ScHf2N3 (P63/mmc)
functional: r2SCAN
ΔH_f: -1.93 eV/atom

CdAlBS4 (I-4)
functional: r²SCAN+rVV10
ΔH_f: -0.83 eV/atom

BiCu2SbS4 (Pmn21)
functional: r²SCAN+D4
ΔH_f: -0.35 eV/atom

Ni2AlSi3 (P-3m1)
functional: r2SCAN
ΔH_f: -0.32 eV/atom